## monoclinic HfO$_2$, complex formed by a vacant O site and Sn substituting for Hf, on O bonded to 3 Hf at 2.08 Å on average, magnetization 0 μB per cell at charge +2 and 1 μB per cell at charge +1, not the lowest-energy form at charge +1
DFT-r2SCAN results
remark: one charge is never the lowest (negative U); such barriers missed their lab check, and real ones can be far lower
classical capture barrier from the configuration-coordinate curves (electron capture at charge +2): 0.11 eV
Marcus capture barrier (electron capture at charge +2): 0.05 eV

## β-Si$_3$N$_4$, Hg substituting for Si, total spin moment of 1 μB in the -1 charge state and 0 μB in the -2 charge state
DD-r2SCAN results
remark: from an extrapolated curve; such barriers missed their lab check, and real ones can be far lower
classical capture barrier from the configuration-coordinate curves (hole capture at charge -2): 1.25 eV

## diamond cubic Si [Fd-3m], Ga on Si's site next to interstitial C, net spin 1 μB at charge 0 and 0 μB at charge -1, in a metastable form at charge 0
HISS results
remark: such barriers missed their lab check, and real ones can be far lower
classical capture barrier from the configuration-coordinate curves (electron capture at charge 0): 0.30 eV
Marcus capture barrier (electron capture at charge 0): 0.28 eV
Marcus capture barrier (hole capture at charge -1): 1.03 eV